1. GaSiO3 (11-20) (P-31m, no. 162): r2SCAN+rVV10 surface formation energy 1.4 J m-2